First-principles data

Crystal & Symmetry & Case & Theory & Average volume per atom [Å^3/atom] \\
\hline
orthorhombic V₆Mo₃MnCr₂ & Cmmm, orthorhombic & +1.2% uniaxial strain along [010] & DFT-r2SCAN & 13.2 \\